First-principles data

Calculations on a free-standing (010) slab of monoclinic (P21/c) HfO₂ with 6 cation layers (pristine surface) with r2SCAN+rVV10 (remark: not checked against measurements) yield an effective coordination number in cation layer 1 (counted from the surface, mean of both faces) of 5.3, an effective coordination number in cation layer 2 (counted from the surface, mean of both faces) of 6.5 and an effective coordination number in cation layer 3 (counted from the surface, mean of both faces) of 6.6.

Calculations on a free-standing (001) film of 6 cation layers cut from polar orthorhombic (Pca21) Hf0.5Zr0.5O2 (polar axis c, Hf and Zr in alternate planes, in-plane lattice relaxed, with areas as cut, bare, faces named by its polarization as cut) with r2SCAN+rVV10 (remark: not checked against measurements; the film left that phase as it relaxed, and what it became depends on the search) yield an effective coordination number in cation layer 1 (counted from the polarization's positive face) of 5.1, an effective coordination number in cation layer 2 (counted from the polarization's positive face) of 6.2, an effective coordination number in cation layer 3 (counted from the polarization's positive face) of 6.5, an effective coordination number in cation layer 4 (counted from the polarization's positive face) of 6.5, an effective coordination number in cation layer 5 (counted from the polarization's positive face) of 6.2 and an effective coordination number in cation layer 6 (counted from the polarization's positive face) of 5.1.

With r2SCAN+rVV10, we obtain for a substrate-free ZrO₂ film with a thickness of 4 cation layers, cut parallel to the (100) plane of the polar Pca21 crystal (polarization along c, H₂O adsorbed on both sides, 2 per side per 26 Å² surface cell) (remark: not checked against measurements) an effective coordination number in cation layer 1 (counted from the surface, mean of both faces) of 6.4 and an effective coordination number in cation layer 2 (counted from the surface, mean of both faces) of 6.6.